Computed values

We ran SevenNet-0 (machine-learned potential) on YNbAsO in P4/nmm, tetragonal and found that its elastic tensor component C44 is 25.86 GPa, its Poisson's ratio (Hill) is 0.256, its aggregate compressional wave velocity VP is 3.518 km s⁻¹, its transverse acoustic velocity vT in polycrystalline form is 2.014 km s⁻¹ and its Debye temperature from elastic wave velocities is 254.2 K.

We ran GGA-PBEsol on Fe6BSi2 in P-62m and found that its elastic tensor component C44 is 148.9 GPa, its highest zone-center phonon frequency of the computed cell is 635.6 cm^-1, its Poisson's ratio (Hill) is 0.304, its aggregate compressional wave velocity VP is 7.049 km s⁻¹, its transverse acoustic velocity vT in polycrystalline form is 3.739 km s⁻¹ and its Debye temperature from elastic wave velocities is 570.3 K.

When ScIrSn in P-62m, hexagonal is calculated with PET-MAD-S 1.6 (machine-learned potential), the elastic tensor component C44 is 81.15 GPa, the Poisson's ratio (Hill) is 0.300, the aggregate compressional wave velocity VP is 4.396 km s⁻¹, the transverse acoustic velocity vT in polycrystalline form is 2.350 km s⁻¹ and the Debye temperature from elastic wave velocities is 294.5 K.

When YScIrZn in F-43m, cubic is calculated with GGA-PBEsol, the elastic tensor component C44 is 34.38 GPa, the Poisson's ratio (Hill) is 0.366, the aggregate compressional wave velocity VP is 4.277 km s⁻¹, the transverse acoustic velocity vT in polycrystalline form is 1.967 km s⁻¹ and the Debye temperature from elastic wave velocities is 248.6 K.

When TaNbN2 in P3m1 is calculated with MACE-MPA-0 (machine-learned potential), the elastic tensor component C44 is 156.7 GPa and the Poisson's ratio (Hill) is 0.281.

When ZrTiGe2Te2 in P4mm, tetragonal is calculated with PET-MAD-S 1.6 (machine-learned potential), the elastic tensor component C44 is 64.11 GPa, the Poisson's ratio (Hill) is 0.234, the aggregate compressional wave velocity VP is 4.388 km s⁻¹, the transverse acoustic velocity vT in polycrystalline form is 2.584 km s⁻¹ and the Debye temperature from elastic wave velocities is 308.6 K.

When CrFe2Ni5 in I4/mmm is calculated with MEAM (force field), the elastic tensor component C44 is 103.0 GPa, the Poisson's ratio (Hill) is 0.310, the aggregate compressional wave velocity VP is 5.903 km s⁻¹, the transverse acoustic velocity vT in polycrystalline form is 3.099 km s⁻¹ and the Debye temperature from elastic wave velocities is 459.4 K.

When Ta4Rh5 in I4/mmm, tetragonal is calculated with PET-OMat-S (machine-learned potential) (remark: doubtful: the cell is unstable against strain in DFT), the elastic tensor component C44 is 132.9 GPa, the Poisson's ratio (Hill) is 0.339, the aggregate compressional wave velocity VP is 4.852 km s⁻¹, the transverse acoustic velocity vT in polycrystalline form is 2.393 km s⁻¹ and the Debye temperature from elastic wave velocities is 318.8 K.

We ran HSE06 on gold(III) phosphate (AuPO4) in I-4, tetragonal and found that its elastic tensor component C44 is 31.43 GPa, its Poisson's ratio (Hill) is 0.192, its aggregate compressional wave velocity VP is 4.484 km s⁻¹, its transverse acoustic velocity vT in polycrystalline form is 2.770 km s⁻¹ and its Debye temperature from elastic wave velocities is 390.1 K.

When YScZnIn in P42/mmc, tetragonal is calculated with PET-OMat-S (machine-learned potential), the elastic tensor component C44 is 55.40 GPa, the Poisson's ratio (Hill) is 0.306, the aggregate compressional wave velocity VP is 4.211 km s⁻¹, the transverse acoustic velocity vT in polycrystalline form is 2.228 km s⁻¹ and the Debye temperature from elastic wave velocities is 260.9 K.

We ran PET-MAD-S 1.6 (machine-learned potential) on Ba4SrCa3Te8 in R-3m, rhombohedral and found that its elastic tensor component C44 is 26.94 GPa, its highest zone-center phonon frequency of the computed cell is 183.0 cm^-1, its formation energy referenced to the R-3m phases of BaSrTe2 and BaCaTe2 is 3.421 meV atom⁻¹, its Poisson's ratio (Hill) is 0.258, its aggregate compressional wave velocity VP is 3.604 km s⁻¹ and its transverse acoustic velocity vT in polycrystalline form is 2.057 km s⁻¹.

We ran PET-OMat-S (machine-learned potential) on RbK2TiCl6 in R-3, rhombohedral and found that its elastic tensor component C44 is 5.99 GPa, its highest zone-center phonon frequency of the computed cell is 269.1 cm^-1, its formation energy referenced to the R-3 phases of K3TiCl6 and Rb3TiCl6 is 5.490 meV atom⁻¹, its Poisson's ratio (Hill) is 0.328, its aggregate compressional wave velocity VP is 3.304 km s⁻¹ and its transverse acoustic velocity vT in polycrystalline form is 1.671 km s⁻¹.

When SbTeBr in P3m1, trigonal is calculated with MACE-MPA-0+D3(BJ) (machine-learned potential), the elastic tensor component C44 is 10.05 GPa and the Poisson's ratio (Hill) is 0.287.

We ran MACE-MPA-0 (machine-learned potential) on Co3Ag2Cu2 in R3m and found that its elastic tensor component C44 is 39.18 GPa, its Poisson's ratio (Hill) is 0.332, its aggregate compressional wave velocity VP is 4.647 km s⁻¹, its transverse acoustic velocity vT in polycrystalline form is 2.330 km s⁻¹ and its Debye temperature from elastic wave velocities is 327.2 K.

We ran rigid-ion Morse (force field) on LN-type zinc metastannate and found that its elastic tensor component C44 is 97.84 GPa, its Poisson's ratio (Hill) is 0.270, its aggregate compressional wave velocity VP is 6.665 km s⁻¹, its transverse acoustic velocity vT in polycrystalline form is 3.741 km s⁻¹ and its Debye temperature from elastic wave velocities is 556.9 K.

When FeCoPd2P2 in P-4m2, tetragonal is calculated with MACE-MPA-0 (machine-learned potential), the elastic tensor component C44 is 57.53 GPa, the Poisson's ratio (Hill) is 0.328, the aggregate compressional wave velocity VP is 5.504 km s⁻¹, the transverse acoustic velocity vT in polycrystalline form is 2.785 km s⁻¹ and the Debye temperature from elastic wave velocities is 399.1 K.

We ran MACE-MPA-0 (machine-learned potential) on Ba2PI in R-3m and found that its elastic tensor component C44 is 13.64 GPa, its Poisson's ratio (Hill) is 0.237, its aggregate compressional wave velocity VP is 2.813 km s⁻¹, its transverse acoustic velocity vT in polycrystalline form is 1.651 km s⁻¹ and its Debye temperature from elastic wave velocities is 158.2 K.

We ran PET-OMat-S+D3(BJ) (machine-learned potential) on Mg2PbMnO6 in R3 and found that its elastic tensor component C44 is 83.60 GPa, its Poisson's ratio (Hill) is 0.269, its aggregate compressional wave velocity VP is 6.484 km s⁻¹, its transverse acoustic velocity vT in polycrystalline form is 3.647 km s⁻¹ and its Debye temperature from elastic wave velocities is 543.1 K.

When ordered Hf0.5Zr0.5Ag in P4mm, tetragonal is calculated with SevenNet-0 (machine-learned potential), the elastic tensor component C44 is 48.31 GPa and the Poisson's ratio (Hill) is 0.369.

We ran PET-MAD-S 1.6 (machine-learned potential) on GaB2P2Sb in P3m1 and found that its elastic tensor component C44 is 73.14 GPa, its Poisson's ratio (Hill) is 0.202, its HV (empirical estimate) is 12.10 GPa, its aggregate compressional wave velocity VP is 6.814 km s⁻¹, its transverse acoustic velocity vT in polycrystalline form is 4.162 km s⁻¹ and its Debye temperature from elastic wave velocities is 538.0 K.

We ran MACE-MPA-0 (machine-learned potential) on HgAsP in R3m, rhombohedral and found that its elastic tensor component C44 is 3.66 GPa and its Poisson's ratio (Hill) is 0.295.

When Ti5Mo3 in P4/mmm, tetragonal is calculated with EAM (force field), the elastic tensor component C44 is 95.44 GPa and the Poisson's ratio (Hill) is 0.305.

We ran PET-OMat-S (machine-learned potential) on Pd4Au3Al in I4/mmm, tetragonal and found that its elastic tensor component C44 is 67.77 GPa, its Poisson's ratio (Hill) is 0.386, its aggregate compressional wave velocity VP is 3.849 km s⁻¹, its transverse acoustic velocity vT in polycrystalline form is 1.660 km s⁻¹ and its Debye temperature from elastic wave velocities is 221.3 K.

We ran PET-OMat-S (machine-learned potential) on Au2ZnGa2 in P-3m1, trigonal and found that its elastic tensor component C44 is 10.41 GPa, its Poisson's ratio (Hill) is 0.430, its aggregate compressional wave velocity VP is 2.910 km s⁻¹, its transverse acoustic velocity vT in polycrystalline form is 1.017 km s⁻¹ and its Debye temperature from elastic wave velocities is 129.8 K.

We ran SevenNet-0 (machine-learned potential) on Sc3Hf3Ti2N8 in R-3m, rhombohedral and found that its elastic tensor component C44 is 130.0 GPa, its highest zone-center phonon frequency of the computed cell is 592.1 cm^-1, its formation energy referenced to the R-3m phases of Sc3Hf5N8 and Sc3Ti5N8 is -7.407 meV atom⁻¹, its Poisson's ratio (Hill) is 0.311, its aggregate compressional wave velocity VP is 6.983 km s⁻¹ and its transverse acoustic velocity vT in polycrystalline form is 3.659 km s⁻¹.

We ran PET-OMat-S (machine-learned potential) on Hf2CuIn in I4/mmm and found that its elastic tensor component C44 is 70.39 GPa, its Poisson's ratio (Hill) is 0.305, its aggregate compressional wave velocity VP is 3.837 km s⁻¹, its transverse acoustic velocity vT in polycrystalline form is 2.033 km s⁻¹ and its Debye temperature from elastic wave velocities is 252.7 K.

We ran SevenNet-0 (machine-learned potential) on RuCo3Ni3 in R3m and found that its elastic tensor component C44 is 56.48 GPa, its Poisson's ratio (Hill) is 0.371, its aggregate compressional wave velocity VP is 5.772 km s⁻¹, its transverse acoustic velocity vT in polycrystalline form is 2.614 km s⁻¹ and its Debye temperature from elastic wave velocities is 389.8 K.

When Ru3Ge in P63/mmc is calculated with PET-OMAD-S (machine-learned potential), the elastic tensor component C44 is 76.88 GPa and the Poisson's ratio (Hill) is 0.365.

We ran rVV10 on 2H-tungsten disulphide in P63/mmc, hexagonal and found that its elastic tensor component C44 is 14.45 GPa and its Poisson's ratio (Hill) is 0.233.

When Pt2AuCu in P63/mmc, hexagonal is calculated with EAM (force field), the elastic tensor component C44 is 37.85 GPa, the Poisson's ratio (Hill) is 0.393, the aggregate compressional wave velocity VP is 3.849 km s⁻¹, the transverse acoustic velocity vT in polycrystalline form is 1.617 km s⁻¹ and the Debye temperature from elastic wave velocities is 223.0 K.

When Mg2HgZn2Se5 in I-4m2, tetragonal is calculated with PET-MAD-S 1.6 (machine-learned potential), the elastic tensor component C44 is 28.19 GPa, the Poisson's ratio (Hill) is 0.326, the aggregate compressional wave velocity VP is 3.969 km s⁻¹, the transverse acoustic velocity vT in polycrystalline form is 2.017 km s⁻¹ and the Debye temperature from elastic wave velocities is 228.7 K.

We ran GGA-PBEsol on Ti2MoCu in Fm-3m, cubic and found that its elastic tensor component C44 is 78.13 GPa, its Poisson's ratio (Hill) is 0.327, its aggregate compressional wave velocity VP is 5.957 km s⁻¹, its transverse acoustic velocity vT in polycrystalline form is 3.020 km s⁻¹ and its Debye temperature from elastic wave velocities is 412.9 K.